According to r2SCAN+rVV10//rev-vdW-DF2, the reaction cyclo[C(CH(CH3)2)CH(O)CHC(CH2)CHCH]* → cyclo[C(C(CH3)2)CH(O)CHC(CH2)CHCH]* + H* on Ru(0001) (remark: not checked against measurements) has a reaction energy for separately adsorbed reactants and products of -0.10 eV.
According to optB88-vdW//rev-vdW-DF2, HCOOH(a) → COOH(a) + H(a) on the Mo(110) surface with a preadsorbed oxygen density of 6.2 atoms/nm² (simulation cell of 1.12 nm² in the surface plane) (remark: not checked against measurements; the layer rearranges into a higher form than its reference, and a lower one may exist) has a reaction energy for separately adsorbed reactants and products of -0.44 eV.
According to HSE06-D3(BJ)//r2SCAN+rVV10, the reaction Ru(acac)2(CO)2 → Ru(acac)2(CO)* + CO (Ru(acac)2(CO)2 = bis(acetylacetonato)dicarbonylruthenium) at a full inhibitor layer of acetic acid (bound by AcOH + OH* → C2H3O2* + H2O; 3.4 per nm²) on amorphous SiO2 with 4.1 OH per 100 Å² of surface (lateral cell area: 1.45 nm²) (remark: not checked against measurements; one patch of a glass that a learned potential made; the separated products may be too high; the slab has a lower form) has an overall energy change of reaction from isolated reactants to isolated products of 1.30 eV.